SiO<sub>2</sub>(101) (α-cristobalite, 4.9 single silanols/nm²), reaction O-H* + Si(OMe)4 → O-Si(OMe)3* + MeOH (first ligand exchange), 1.63 nm² surface cell by HSE06-D3(BJ)//r2SCAN+rVV10 with a ωB97M-V cluster correction (remark: r2SCAN+rVV10 missed its lab check on barriers; a higher saddle may lie on the way) => ΔE‡ relative to the adsorbed reactants 1.26 eV, transition-state energy relative to the separated reactants 0.12 eV, back-reaction barrier from the surface-bound products 1.15 eV
H-terminated Ge(110) (one H per surface Ge atom), etch step (*Ge)(*GeH)GeF2 + H2O(g) → (*Ge)GeF2(OH) + *GeH2 (H2O breaking the Ge-Ge chain bond; once the site has reacted with 1 HF), 1.36 nm² supercell by r2SCAN+rVV10 (remark: this method missed its lab check on barriers) => reaction barrier measured from the adsorbed initial state 1.50 eV, transition-state energy relative to the separated reactants 1.17 eV, backward barrier 0.86 eV
amorphous Si<sub>3</sub>N<sub>4</sub> surface terminated with 4.3 NH<sub>2</sub> and 4.3 NH per nm², etch step (*N)Si(OH)3 + H2O(g) + H2O(g) → *NH + H2O(g) + Si(OH)4(g) (H2O breaking the last Si-N back bond, with a second H2O as the proton's relay; once the site has reacted with 2 H2O), at the Si atom initially coordinated to three O at 1.63, 1.64 and 1.64 Å and one N at 1.71 Å, breaking the 1.71 Å bond, 1.16 nm² supercell by r2SCAN+rVV10 (remark: this method missed its lab check on barriers; its edge-sharing tetrahedra may be unusually reactive; one patch of a glass that a learned potential made; one site of one small amorphous model; the surface is metastable, as it has a lower form) => reaction barrier measured from the adsorbed initial state 1.76 eV, transition-state energy relative to the separated reactants 0.43 eV, energy barrier for the back reaction from the adsorbed product complex 1.72 eV, overall reaction barrier, taken as the greatest climb from any state to a later one on the energy profile including desorption 1.84 eV
(11-20)-oriented 4H-SiC with an otherwise H-saturated surface, reaction SiCl2(g) + CH3* → CH2(SiHCl2)* (insertion in a surface bond) at a surface Si atom, next to one H-capped C atom, supercell area 1.07 nm² by HSE06-D3(BJ)//r2SCAN+rVV10 (remark: not checked against measurements; a higher saddle may lie on the way) => ΔE‡ relative to the adsorbed reactants 2.29 eV, transition-state energy relative to the separated reactants 1.42 eV, reverse activation barrier E<sub>a</sub>,r 3.39 eV, overall activation energy (maximum energy increase from any state to any later state) 2.29 eV